Simulation summary

We ran GGA-PBE on a (100) film of Mo2SiGe (about 10 Å thick, with W for the outermost Mo) and found that its mean distance to the nearest neighbour is 2.519 Å, its height between the outermost atoms is 8.788 Å and its distance from a replaced site to the nearest atom of the rest of the film is 2.477 Å.

When a (001) film of Rh2Al9 (about 9 Å thick, with Pt for the outermost Al) is calculated with GGA-PBEsol, the mean distance to the nearest neighbour is 2.420 Å, the height between the outermost atoms is 6.964 Å and the distance from a replaced site to the nearest atom of the rest of the film is 2.397 Å.

We ran GGA-PBE on the (1 0 0) surface plane of tetragonal NaAlGe [P4/nmm, tetragonal] (film 8.4 angstroms in thickness) and found that its mean distance to the nearest neighbour is 2.757 Å, its distance between the film's outermost nuclei is 6.341 Å and its shortest distance between two atoms is 2.509 Å.

We ran GGA-PBE on the (1 1 0) surface plane of alpha-molybdenum disilicide [I4/mmm, tetragonal] (film 6.8 angstroms in thickness) and found that its mean distance to the nearest neighbour is 2.568 Å, its distance between the film's outermost nuclei is 4.531 Å and its shortest distance between two atoms is 2.535 Å.

We ran GGA-PBE on the (0 1 0) surface plane of orthorhombic Hf$_{2}$ZrCN$_{2}$ [Imm2, orthorhombic] (film 4.6 angstroms in thickness) and found that its mean distance to the nearest neighbour is 2.220 Å, its distance between the film's outermost nuclei is 2.401 Å and its shortest distance between two atoms is 2.186 Å.

We ran r²SCAN on the (100) surface of Ti5MoN6 [C2/m] (4.5 Å film) and found that its mean distance to the nearest neighbour is 2.049 Å, its distance between the film's outermost nuclei is 2.952 Å and its shortest distance between two atoms is 1.996 Å.

When a slab model of the (100) surface of HfO$_{2}$ (hafnia) (about 8 Å thick, with selenium in place of the outermost oxygen) is calculated with GGA-PBEsol, the mean distance to the nearest neighbour is 2.138 Å, the height between the outermost atoms is 8.579 Å and the distance from a replaced site to the nearest atom of the rest of the film is 2.521 Å.

We ran GGA-PBEsol on the (10$\bar{1}$0) surface plane of hexagonal InGaO$_{3}$ (film 11.5 angstroms in thickness) and found that its mean distance to the nearest neighbour is 1.969 Å, its distance between the film's outermost nuclei is 10.76 Å and its shortest distance between two atoms is 1.826 Å.

We ran GGA-PBEsol on the (11$\bar{2}$0) surface plane of hexagonal InScSe$_{3}$ [P6$_{3}$/mmc, hexagonal] (film 4.3 angstroms in thickness) and found that its mean distance to the nearest neighbour is 2.586 Å, its distance between the film's outermost nuclei is 2.637 Å and its shortest distance between two atoms is 2.475 Å.

We ran GGA-PBEsol on the (11$\bar{2}$0) surface plane of rhombohedral CSi$_{3}$ [R3m, rhombohedral] (film 9.9 angstroms in thickness) and found that its mean distance to the nearest neighbour is 2.000 Å, its distance between the film's outermost nuclei is 9.916 Å and its shortest distance between two atoms is 1.829 Å.

We ran GGA-PBEsol on the (1 0 0) surface plane of tetragonal Cd$_{2}$ZnS$_{2}$Se [I$\bar{4}$m2, tetragonal] (film 8.1 angstroms in thickness) and found that its mean distance to the nearest neighbour is 2.407 Å, its distance between the film's outermost nuclei is 6.664 Å and its shortest distance between two atoms is 2.281 Å.

We ran GGA-PBE on the (010) surface of Sb4Se3Te3 [C2/m] (4.2 Å film) and found that its mean distance to the nearest neighbour is 2.666 Å, its distance between the film's outermost nuclei is 4.064 Å and its shortest distance between two atoms is 2.569 Å.